YLaK2Te4 in P2/m, monoclinic was studied in r²SCAN shifted to the HSE06 gap with spin–orbit coupling, where its calculated optical absorption onset relative to E_g equals 0.71 eV, its direct absorption onset at α = 10 μm⁻¹ equals 2.70 eV, its direct contribution to the absorption coefficient at 589 nm equals 0.015 per μm and its ideal solar cell efficiency η (thickness L = 0.5 μm, direct absorption) equals 9.1 %.

In11PdLa3 in P4/mmm, tetragonal was studied in DFT-r2SCAN, where its per-atom electron population of the occupied In(5s) states equals 1.1, its centre of gravity of the occupied In 5s states with respect to the Fermi energy equals -5.31 eV, its per-atom electron population of the occupied In(5p) states equals 1.8 and its centre of gravity of the occupied In 5p states with respect to the Fermi energy equals -2.73 eV.